Simulation summary

## clean m-HfO2(001), surface Hf atom (bonded to 6 O; 0.9 Å below the adsorbate-free surface's top heavy atom) beside reacted AlMe2(OiPr) (split into C4H10AlO (on Hf and O) and CH3 (on Hf)), coverage = 0.95/nm2
r2SCAN ΔSCF on r2SCAN+rVV10 geometries results
remark: its lab check passed, but had no case like this; the surface is metastable, as it has a lower form; its calibration, in a metal, may not carry over; other products may be lower; less sure for a transition metal in a compound
core-level Hf 4f7/2 binding energy (from the vacuum level of the adsorbate-free surface, calibrated to one measured line): 22.21 eV